{"formula": "clean Mo(110)", "case": "MoCl5 adsorbed on a full inhibitor layer of pentanenitrile (bound by BuCN → C5H8N* + ½ H2; 2.6 per nm²), less one molecule per cell,, simulation cell cross-section 1.54 nm²", "xc": "r2SCAN+rVV10", "shortest distance from the molecule's Cl to the surface's Mo [Å]": 2.52, "shortest distance from the molecule's Mo to the surface's Mo [Å]": 2.62, "height of the precursor's Mo above the undisturbed layer's top heavy atom [Å]": -0.9, "net Bader charge of the adsorbed molecule [e]": -1.91}